First-principles data

Compound, Space group, Case, Method, Surface energy γ [J m⁻²]
B19 NbPt(001) surface, -, -, r²SCAN, 2.13
Li4Pr3Ge4, Immm, (110) surface, r²SCAN, 1.01
vacancy-ordered double perovskite Rb2PdBr6, Fm-3m, (111) surface, r2SCAN+rVV10, 0.18
MgTiN2(10-14) surface, R-3m, -, r²SCAN, 1.21
Ag3Sn2Si3P6(110) surface, I-43m, -, r²SCAN, 0.99
AuGe32Si31(310) surface, P-43m, -, r²SCAN, 1.38
Chevrel phase HoMo6Se8(10-11) surface, -, -, r²SCAN, 0.41
Pd4Al3Ge(3-1-21) surface, R3, -, r²SCAN, 1.37